Calculations on Y10Pt5Bi (Aea2) with r2SCAN meta-GGA yield a shear modulus of 22 GPa and a Young's modulus of 59 GPa.
Calculations on NaInTe (No. 63) with r2SCAN meta-GGA yield a shear modulus of 13 GPa and a Young's modulus of 34 GPa.
With r2SCAN meta-GGA, we obtain for In₂HfN₂ (No. 164) a shear modulus of 27 GPa and a Young's modulus of 68 GPa.
Calculations on Zn₁₁VO₁₂ (No. 146) with r2SCAN meta-GGA yield a shear modulus of 39 GPa and a Young's modulus of 107 GPa.